DFT results

When Ca₃SeTe₂ in Immm is calculated with r²SCAN+rVV10+SOC, the cell volume per atom is 29.9 Å³ per atom.

We ran DFT-PBEsol on Co₂Pd₃Pt₃ intermetallic in Fmmm and found that its cell volume per atom is 13.9 Å³ per atom.

When ordered CdBeS₀.₅Te₁.₅ in P3m1 is calculated with SCAN, the cell volume per atom is 26.2 Å³ per atom.

We ran r²SCAN+SOC on Cd₃Ba₃SbAs₂H₃ in R3 and found that its cell volume per atom is 24.2 Å³ per atom.